Computed values

We ran DD-PBE0 on HSE06 geometries on a P–H defect pair (P_Si–H_i) in zincblende SiGe (an ordered alloy, charge +1, spin 1/2, about C3v symmetry, nucleus: Si with 4 Ge at 2.36 to 2.40 Å, 2.36 Å from the atom with the most spin, mean of 3 alike) (remark: this charge is never the stable one; the isotropic part lacks core polarization) and found that its isotropic ²⁹Si hyperfine parameter A_iso is 8.53 MHz and its axial component b of the ²⁹Si hyperfine tensor (A∥ = a + 2b) is -1.21 MHz.